Ba2CaCu2HgO6 (Hg1212) was studied in DFT (r2SCAN) (remark: without LO-TO splitting), where its highest-frequency Γ mode without LO–TO splitting equals 637 cm⁻¹.
Within r2SCAN+rVV10, Tl3BiO3 [P21/m, #11] (remark: without LO-TO splitting) is found to have a highest-frequency Γ mode without LO–TO splitting of 482 cm⁻¹.
Within DFT (r2SCAN), Hf6Rh7Ga16 [Fm-3m, #225] (remark: has imaginary modes; without LO-TO splitting) is found to have a highest-frequency Γ mode without LO–TO splitting of 259 cm⁻¹.
BaUO2(PO4)F [P21/c, #14] was studied in DFT (r2SCAN) (remark: without LO-TO splitting), where its highest-frequency Γ mode without LO–TO splitting equals 1142 cm⁻¹.
Bi2GeO5 [Cmc21, #36] was studied in DFT (r2SCAN) (remark: without LO-TO splitting), where its highest-frequency Γ mode without LO–TO splitting equals 855 cm⁻¹.
Within DFT (r2SCAN), Ba3LaO4 [Pmn21, #31] (remark: has imaginary modes; without LO-TO splitting) is found to have a highest-frequency Γ mode without LO–TO splitting of 441 cm⁻¹.
Within r2SCAN+U, KMnHP3O10 [C2/c, #15] (remark: has imaginary modes; without LO-TO splitting) is found to have a highest-frequency Γ mode without LO–TO splitting of 1443 cm⁻¹.
Within r2SCAN+U, Rb3CrF6 [Fm-3m, #225] (remark: has imaginary modes; without LO-TO splitting) is found to have a highest-frequency Γ mode without LO–TO splitting of 555 cm⁻¹.